Computed values

monoclinic HfO2 (P21/c), vacancy of O next to interstitial H, on the O site with 3 Hf neighbours at a mean 2.08 Å, net spin 1 μB at charge +2 and 0 μB at charge +1, in a metastable form at charge +1 by r²SCAN (remark: one charge is never the lowest (negative U); the pair isn't bound at some charges) => generalised configuration coordinate offset ΔQ between the +2 and +1 charge states 3.28 amu^½ Å, largest atomic displacement between the +2 and +1 charge states 0.16 Å
amorphous gallium zinc oxide with an atomic Ga:Zn ratio of 2:1, Ga atom (neighbours O at 1.90, 1.98, 2.00 and 2.04 Å; H at 1.57 Å; nearest metal Ga at 2.89 Å; 1.57 Å from the defect) at interstitial H (charge -1; as H on metal; nearest metals Ga at 1.6 Å, Ga at 2.5 Å, Ga at 2.9 Å, Ga at 3.0 Å and Ga at 3.2 Å) by r²SCAN (remark: not checked against measurements; a learned potential made the glass; usually not the lowest form at this charge; without the cell's charged background, about 0.2 eV higher per unit of positive charge; with the core hole its sign may differ) => initial-state gallium 1s core-electron binding energy minus its mean value in the film without defects -0.10 eV, initial-state chemical shift of the Ga 1s XPS binding energy from the same atom's defect-free value -0.79 eV
zinc-blende indium monophosphide, gallium-on-phosphorus substitution (GaP), charge -1, spin 1/2, about C1 symmetry, nucleus: In with 1 Ga at 2.52 Å and 3 P at 2.58 to 2.59 Å, 2.52 Å from the atom with the most spin by r2SCAN on HSE06 geometries (remark: the isotropic part lacks core polarization; in a test radical the isotropic part was over 25% off the all-electron value) => A_iso(¹¹⁵In) -100 MHz, anisotropic ¹¹⁵In hyperfine interaction constant b (A∥ = a + 2b) -1.62 MHz
H3PO4 attack on a Ga(OH)2(H2O)-PH2 cluster representing GaP with Ga–P bond rupture in aqueous medium, no further explicit waters, etchant at 1 mol/L, a path on which the metal first binds the new group by PBE0-D3(BJ)/SMD//B3LYP-D4 (remark: this method missed its lab check; includes the metal's uptake of water; the metal may hold too few waters) => G_rel of the reactant complex (RC) at 25 °C, with the infinitely separated reactants set to zero -42.4 kJ mol⁻¹, first transition-state free energy with respect to infinitely separated reactants (gallium–oxygen bond formation and hydrogen transfer, 25 °C) -20.2 kJ mol⁻¹, Gibbs energy change at 25 °C from the separated reactants to the first intermediate (bond uncleaved, metal bearing a new group other than water) -52.6 kJ mol⁻¹, ΔG(TS2, 3 H transfers) vs. separated reactants at 25 °C -3.7 kJ mol⁻¹, Gibbs free energy of the second intermediate (bond intact, new non-water ligand on the metal) relative to the separated reactants at 25 °C -36.0 kJ mol⁻¹, free energy of the product complex with respect to the isolated reactants at 25 °C -28.5 kJ mol⁻¹
non-crystalline In–Ga–Zn oxide with [In]:[Ga]:[Zn] = 1:4:1, Ga atom (neighbours O at 1.87, 1.88, 1.91, 1.94 and 2.30 Å; nearest metal Zn at 2.98 Å; 2.84 Å from the defect) at interstitial H (charge +1; as a hydroxyl; nearest metals Ga at 2.3 Å, In at 2.5 Å, In at 2.5 Å, Ga at 2.6 Å and Ga at 2.8 Å) by LAK on r2SCAN geometries (remark: such values missed their lab check; a learned potential made the glass) => ⁷¹Ga quadrupolar coupling constant C_Q -18.2 MHz, electric field gradient asymmetry parameter 0.38
molybdenum substituted for titanium at the (131) twin boundary in C54-structured TiSi2, substituting on the most compressed Ti site, one solute atom per 0.73 nm², with a the shortest axis and c the longest by r²SCAN (remark: not checked against measurements) => solute segregation energy, referenced to a substitutional site in bulk TiSi2 (negative values favour segregation) 0.24 eV
gaseous TaCl2(OEt), name: dichloro(ethoxo)tantalum by binary-encounter-Bethe (BEB) theory on G0W0 levels//ωB97X-D3(BJ) (remark: not checked against measurements; spin-contaminated) => total electron impact ionisation cross-section at 50 eV 18.9 Å², total electron impact ionisation cross-section at 70 eV 19.7 Å², total electron impact ionisation cross-section at 100 eV 19.0 Å², total electron impact ionisation cross-section at 200 eV 14.9 Å², total electron impact ionisation cross-section at 500 eV 8.66 Å², total electron impact ionisation cross-section at 1000 eV 5.23 Å²
h-boron nitride, interstitial aluminum atom (Al_{i}) by DD-RSH-CAM (remark: this charge state isn't settled) => d_NN(Al–N) at q = -3 1.84 Å
Al(CH3)3* + Ti(CH3)Cl3* → Al(CH3)3Cl* + Ti(CH3)Cl2* on Al3Ti(110) (Al termination) by harmonic transition-state theory on optB88-vdW//rev-vdW-DF2 (remark: the same calculation in rev-vdW-DF2 missed its lab check on barriers; the program warned about an electronic state; only an estimate, as no saddle converged; further bonds break past the saddle) => log₁₀(k_1/s⁻¹), forward step, per site with θ = 1 for each adsorbed reactant, T = 200 °C -0.1, log₁₀(k_1/s⁻¹), forward step, per site with θ = 1 for each adsorbed reactant, T = 300 °C 2.4, log₁₀(k_1/s⁻¹), forward step, per site with θ = 1 for each adsorbed reactant, T = 400 °C 4.1, log10 of the reverse rate constant in s⁻¹ at 300 °C, per site at unit coverages 5.5
cleavage of MoF5* into MoF4* + F* on a tetragonal MoSi2(112) slab terminated by Si and pre-covered by 3.2 N(CH3)2 per nm², 1.24 nm² cell by RPBE//rev-vdW-DF2 (remark: no saddle, as the path falls straight to the products; further bonds break past the saddle) => E_max(proposed path) − E(gas-phase reactant) -0.88 eV
the product complex of the gas-phase ligand exchange Ti(CH3)Cl3 + Zn(C2H5)2 → Ti(C2H5)(CH3)Cl2 + Zn(C2H5)Cl, singlet by r2SCAN-D4//ωB97X-D3(BJ) (remark: not checked against measurements) => H − H(separated reactants) at 298 K -38.0 kJ mol⁻¹
gaseous IrOBr4, name: tetrabromooxoiridium by G0W0@ωB97X-D3(BJ)//ωB97X-D3(BJ) (remark: not checked against measurements) => ionization energy of occupied level 1, counted from the highest, degenerate levels grouped 9.8 eV, ionization energy of occupied level 2, counted from the highest, degenerate levels grouped 9.9 eV, ionization energy of occupied level 3, counted from the highest, degenerate levels grouped 10.1 eV, ionization energy of occupied level 4, counted from the highest, degenerate levels grouped 10.5 eV, ionization energy of occupied level 5, counted from the highest, degenerate levels grouped 10.6 eV, ionization energy of occupied level 6, counted from the highest, degenerate levels grouped 10.7 eV
iron on the gallium site near the interface of a-SiO2 on a-InGaZnO4, 2.6 Å into the amorphous InGaZnO4 from interface 1 by HSE (remark: one site in one model; the glass itself may hold the carrier) => Fermi level above the amorphous InGaZnO4 VBM at which charge states +2 and +1 have equal formation energy 0.27 eV, Fermi level above the amorphous InGaZnO4 VBM at which charge states +1 and 0 have equal formation energy 0.76 eV
aqueous cleavage of the B-O bond of [BF3-OSiH3]⁻ (a cluster model of borosilicate glass) by water (helped by H3PO4), 3 further explicit waters, etchant at 1 mol/L, direct path with no adduct by r2SCAN-D4/SMD//B3LYP-D4 (remark: this method missed its lab check; the change with temperature is unreliable) => lg(k/s⁻¹) per bond from Eyring theory at 80 °C and c(etchant) = 1 mol/L -5.9, lg(k/s⁻¹) per bond from Eyring theory at 160 °C and c(etchant) = 1 mol/L -3.9
shorted capacitor of wurtzite Al0.67Sc0.33N (0001) on Mo(110) and under Al(111), 8 cation planes thick, ordered alloy with zigzag chains of the rarer cation, bcc Mo and fcc Al strained to fit the film, abrupt single-domain model, polarized toward the top interface, planes counted from the interface that the polarization points away from by r2SCAN+rVV10 (remark: not checked against measurements) => cation ⟨q_Bader⟩ in cation layer 1 2.18 e, cation ⟨q_Bader⟩ in cation layer 2 2.23 e, cation ⟨q_Bader⟩ in cation layer 3 2.23 e, cation ⟨q_Bader⟩ in cation layer 4 2.23 e, cation ⟨q_Bader⟩ in cation layer 5 2.23 e, cation ⟨q_Bader⟩ in cation layer 6 2.22 e
amorphous indium gallium oxide with an atomic In:Ga ratio of 1:5, O atom (bonded to 1 In and 2 Ga; 2.73 Å from the defect) at an O vacancy holding one H (charge -1; as H on metal; the missing O was bonded to 3 Ga; nearest metals Ga at 1.8 Å, Ga at 1.8 Å, Ga at 2.0 Å, Ga at 3.3 Å and Ga at 3.6 Å) by r²SCAN (remark: not checked against measurements; a learned potential made the glass; metals trap two of the electrons, and in HSE06 such forms are almost never as stable as charge +1; without the cell's charged background, about 0.2 eV higher per unit of positive charge; with the core hole its sign may differ) => initial-state oxygen 1s core-electron binding energy minus its mean value in the film without defects -0.16 eV, initial-state chemical shift of the O 1s XPS binding energy from the same atom's defect-free value 0.02 eV
N diffusion in the fcc Au matrix, away from grain boundaries by r²SCAN (remark: this method missed its lab check) => total activation energy for diffusion 0.72 eV
Co(CO)3(NO)(a) → Co(CO)2(NO)(a) + CO(a), CoSi2(110), Co/Si termination by rev-vdW-DF2 (remark: this method missed its lab check; the barrier may be far too high, as the path may not begin at the reactant's lowest pose; it probably has a faster way to split; the saddle is mainly another motion than the bond's breaking) => transition-state energy relative to the gas-phase reactant -1.82 eV
a single Cr adatom on Si(100)-(2×1), with one H on each dimer atom by r2SCAN+rVV10 (remark: the adatom is metastable, as it's lower once it enters or rearranges the surface; it lies within the top layers, so is no ordinary adatom; may depend on the cell and k-mesh) => adatom–Si bond length (shortest) at the most stable site 2.55 Å, h_ad at the global-minimum site (zero at the clean surface's outermost atom) -2.34 Å, atoms-in-molecules (AIM) charge at the lowest-energy site 0.75 e, magnitude of the Hirshfeld atomic spin population N↑ − N↓ of the adatom at the minimum-energy site 4.03 Bohr magnetons
Si-N bond scission by aqueous HF in SiF3-NHSiH3 (a model cluster for Si3N4), 1 further explicit water, etchant at 1 mol/L, associative path by PBE0-D3(BJ)/SMD//B3LYP-D4 (remark: this method missed its lab check; the change with temperature is unreliable; rough, as its top isn't a saddle; ωB97M-V's Si-N barriers are far below those from measured etch rates) => lg(k/s⁻¹) per bond from Eyring theory at 80 °C and c(etchant) = 1 mol/L 3.8
reaction Al(C2H5)2(EtCp)* → Al(C2H5)2* + (EtCp)* on Al-terminated RuAl(100) by optB88-vdW//rev-vdW-DF2 (remark: the same calculation in rev-vdW-DF2 missed its lab check; an adsorbate's ring lies on the surface, and has nearly left its metal; no saddle, and the path may rise further; the top lies below the separated reactants or products) => E_max(proposed path) − E(adsorbed reactant) 0.07 eV
(101)-oriented alpha-cristobalite SiO2 with 4.9 Q3 Si-OH surface sites per nm², band of the antisymmetric C-H stretch of CH3 bonded to Hf (2 modes per cell) at the reacting site after the step O-H* + Hf(MeCp)2Me(OMe) → O-Hf(MeCp)2Me* + MeOH, 1.6 nm² cell by r2SCAN+rVV10 (remark: such values missed their lab check in r2SCAN+rVV10; the product may have lower forms) => intensity-weighted band center in the harmonic approximation 3074 cm⁻¹, anharmonic wavenumber estimated from a Morse potential 2944 cm⁻¹, harmonic wavenumber after deuteration (H → D) 2274 cm⁻¹
4H-carborundum, pair made of an oxygen-on-carbon substitution and silicon on the carbon site (OC–SiC), in its lowest form at each charge by HSE (remark: not checked against measurements) => ΔE^f (q = 0, hydrostatic, ΔV/V_0 = -1.5%) 368 meV, ΔE^f (q = 0, hydrostatic, ΔV/V_0 = +1.5%) -363 meV, formation enthalpy change of the defect in charge state 0 with -2% equibiaxial strain in the (001) plane 743 meV, formation enthalpy change of the defect in charge state 0 with +2% equibiaxial strain in the (001) plane -798 meV, strain-induced shift in formation energy for the lowest-energy defect orientation, uniaxial stress along [100], -1% strain, q = 0 -14 meV, strain-induced shift in formation energy for the lowest-energy defect orientation, uniaxial stress along [100], +1% strain, q = 0 -246 meV
T-phase (P4mm) BaTiO3 (001) layer between two grounded Fe (001) contacts, 16 cation planes thick, ending in TiO2 below and BaO above, bcc Fe strained to fit the film, abrupt single-domain model, polarized away from the top interface by r2SCAN+rVV10 (remark: the same calculation in HSE06 missed its lab check; carriers spilled into the film in r2SCAN+rVV10, so barriers and fields reflect a pinned band edge, not the interface) => electron Schottky barrier height with polarization pointing away from the interface -0.14 eV, conduction-band offset from the electrode Fermi level (P toward the interface) -0.12 eV, hole Schottky barrier height with polarization pointing away from the interface 2.36 eV, hole barrier height for polarization directed toward the interface 2.34 eV
RhCl adsorbed on Al/Rh-terminated RhAl(110) precovered with 4.0 Cl per nm², 1.01 nm² cell by rev-vdW-DF2 (remark: this method missed its lab check on clean surfaces) => E_f [reference phases: Rh(s), HCl(g), H2(g)] 0.01 eV, change in adsorption energy relative to the clean surface (positive = weaker binding) 0.16 eV
the aqueous oxidation of the Si-H bond of Si(OH)-H on an edge of a ten-atom cage cut from silicon and capped with H, as on a (100) face (a cluster model of silicon) by H2O2 with HCl, 3 further explicit waters, etchant at 1 mol/L, its parts already together, multistep oxidation by ωB97M-V/SMD//B3LYP-D4 (remark: this method missed its lab check) => ΔE_elec of the product complex vs. separated reactants -495.1 kJ mol⁻¹
a-InGaZnO4, reaction In-O + NH3 → In-NH2 + H-O of one molecule with one In-O bond, at one 2.09 Å bond picked for a low transition state, with the attacked In bonded to 5 O, and the leaving O to 1 Zn and 2 In at angles of 93° and 132° to the bond by r2SCAN+rVV10 (remark: this method missed its lab check on reaction energies; a learned potential made the glass; other bonds change too; the search is unsure in glasses with a metal; includes a lasting rearrangement of the glass) => net reaction energy E_rxn (reference: molecule in vacuum and empty glass matrix, negative values favorable) 0.27 eV
polar Pca2_1 HfO2(001) slab between the Ti faces of two TiN(111) electrodes shorted together, 8 cation planes thick, rock-salt TiN strained to fit the film, abrupt single-domain model, polarization counted from cubic fluorite, with 1/2 O removed and 1/2 F added for each outermost cation at its top interface, polarized toward the top interface by r2SCAN+rVV10 (remark: not checked against measurements; includes any change in the interface's reconstruction) => energy change from the stoichiometric interface (relative to O2 and F2 at 0 K, uncorrected) 0.58 eV per O replaced
[InI2(H2O)4]+ in water, distorted octahedral, singlet by B3LYP-D4/C-PCM with no outer waters => length of the O–H bond to the most positive H atom 0.974 Å, zero-point vibrational energy 261.0 kJ mol⁻¹, number of atoms coordinated to In 6
tetragonal (P42/nmc) ZrO2 with Tb on 12.5% of the cation sites and compensating vacancies on 3.12% of the O sites, stress-free, one quasi-random Zr28Tb4O62 cell by DFT-LDA (remark: not checked against measurements) => direction-averaged optical permittivity 5.43
monoclinic P21/c phase of ZrO2 with 3.12% of the O atoms removed for charge compensation and 12.5% of the cations replaced by Al, layer by layer, in adjacent cation planes normal to the b axis of the ferroelectric phase, stress-free, Zr28Al4O62 cell by r2SCAN+rVV10 (remark: not checked against measurements; the monoclinic phase is strongly distorted) => calculated bandgap energy (counting any defect levels) 4.28 eV
post-reaction complex of the ligand exchange Ni(CH2CHCH2)2 + SiCl(CH3)3 → Ni(CH2CHCH2)Cl + Si(CH2CHCH2)(CH3)3 in the gas phase, singlet by ωB97X-D3(BJ) => ΔS with respect to the free reactants at 298 K and 1 bar -163.7 J/(mol K), Σq_Hirshfeld (atoms of reactant 1) 0.22 e